Computed values

Within DFT (r2SCAN), CsRb$_2$ReO$_4$ in I$\bar{4}$ (under biaxial strain of +0.8% in the (001) plane) is found to have an ε(0) of 8.4.

Within DFT-PBEsol, KLuO$_2$ in R3m is found to have an ε(0) of 14.1.

MgB2GeO6 in R-3 was studied in DFT-PBEsol, where its ε(0) equals 8.7.

MgBeZn$_4$Te$_6$ in P3m1 was studied in DFT-PBEsol, where its ε(0) equals 10.5.

LaAgOSe in P4/nmm (+2% strain along the [001] axis, no transverse cell relaxation) was studied in r2SCAN+D3(BJ)-ATM, where its ε(0) equals 22.3.

Zn2Si2PAs3 in C2 was studied in DFT-PBEsol (remark: doubtful), where its ε(0) equals 14.0.

ordered Mg$_{0.5}$Zn$_{0.5}$S$_{0.25}$Te$_{0.75}$ in Pmm2 was studied in DFT (r2SCAN), where its ε(0) equals 9.1.

Within DFT (r2SCAN), K2MgSiS4 in I-42m is found to have an ε(0) of 7.1.

Within DFT (r2SCAN), Ag$_2$BaGeCl$_6$ in R3 is found to have an ε(0) of 14.3.

Within DFT (r2SCAN), KO in C2/m is found to have an ε(0) of 5.5.

Ca$_2$LaTaO$_6$ in R$\bar{3}$ ((0001) in-plane biaxial strain of +1.6%, no out-of-plane cell relaxation) was studied in DFT-PBEsol, where its ε(0) equals 31.6. Measurements on unstrained Ca2LaTaO6 (P21/c) find a static permittivity of 23 (ceramic, at microwave frequency).

Within DFT-PBEsol, ordered BaS$_{0.25}$Se$_{0.75}$ in Cmmm (under biaxial strain of -2.4% in the (100) plane) is found to have an ε(0) of 13.8.